Computed values

Formula	Symmetry	Functional	Calculated band-gap energy [eV]
BaGa$_{2}$Ge$_{2}$La	P-3m1, #164	hybrid DFT (HSE06)	0.00
Ga$_{2}$InTe$_{2}$	Cm, #8	hybrid DFT (HSE06)	0.00